amorphous SiO2 with 4.1 OH groups/nm², C atom (in C5H13O2Si; bonded to 3 H and C) of the adsorbed product of the step O-H* + Si(nPr)(OMe)3 → O-Si(nPr)(OMe)2* + MeOH, surface coverage 0.69 nm⁻²
functional: HSE06 ΔSCF on r2SCAN+rVV10 geometries
remark: its lab check passed, but had no case like this; one small patch, and a learned potential made the glass; the surface is metastable, as it has a lower form; the product may have lower forms
core-level C 1s binding energy (from the vacuum level of the adsorbate-free surface, calibrated to one measured line): 290.72 eV